rSCAN gives Nb2CN in P-3m1 a density of states within about 0.4 eV of the Fermi energy of 0.377 states/eV per atom.

hybrid DFT (HSE06) predicts that tetragonal Ni2ZrAs2 in I4/mmm, no. 139 has a calculated energy band gap of 0.00 eV.

DFT (r2SCAN) predicts that trigonal Ga2Cu2YBa in P-3m1, no. 164 (ε_[1-100] = +2.4%, uniaxial) has a calculated energy band gap of 0.00 eV.

DFT (PBEsol) predicts that SrZn6 in P4/mmm has a softest optical mode frequency at q = 0 (negative if unstable) of 46.48 cm^-1.

PBE+U gives Eu2AgGa7 in P-4m2 a ΔH_f of -0.42 eV atom⁻¹.

DFT (PBEsol) gives Pd2Ga3 in P63/mmc (on the lattice of Pd2Sn3) (remark: doubtful) a density of states within about 0.2 eV of the Fermi energy of 0.486 states/eV per atom.

PET-OMat-S (machine-learned potential) gives trigonal NaKPH in P3m1, no. 156 a softest optical mode frequency at q = 0 (negative if unstable) of 72.62 cm^-1.

hybrid DFT (HSE06) predicts that rhombohedral InAlGa4N6 in R3, no. 146 has a calculated smallest direct gap of 2.975 eV and a m_h* (harmonic average over directions) of 0.500 mₑ.

optPBE-vdW predicts that tetragonal TlFe5 in P4/mmm, no. 123 has a volume of 13.8 Å3/atom.

HISS predicts that cubic Zn3MgSe4 in P-43m, no. 215 has a c44 of 36.97 GPa, a Poisson's ratio ν_H in the Hill approximation of 0.312, a longitudinal sound velocity v_l (polycrystalline) of 4.576 km s⁻¹, an isotropic aggregate V_S of 2.391 km s⁻¹ and a θ_D from the mean sound velocity of 277.9 K.

PET-OMat-S (machine-learned potential) predicts that tetragonal Mg4CsSbAs2 in P4/mmm, no. 123 (biaxial ε_∥ = +1%, (100) plane) has a volume of 30.1 Å3/atom.

HSE06+D3(BJ) predicts that monoclinic SnNbZr2S8 in P2/m, no. 10 has a density of states within about 0.4 eV of the Fermi energy of 0.185 states/eV per atom.